| Compound | System | Method | Remark | Quadrupole coupling C_Q of ⁶⁷Zn [MHz] | Field-gradient asymmetry η |
|---|---|---|---|---|---|
| amorphous ternary oxide containing gallium and zinc in a mole ratio of 1 to 5 | Zn atom (bonded to 4 O; 3.07 Å from the defect) at an O vacancy holding two H (charge 0; as two H on metals; the missing O was bonded to 1 Ga and 3 Zn; nearest metals Ga at 1.6 Å, Zn at 2.1 Å, Zn at 2.2 Å, Zn at 3.0 Å and Zn at 3.5 Å) | DFT-r2SCAN | such values missed their lab check; a learned potential made the glass; includes a lasting rearrangement of the glass | 16.2 | 0.75 |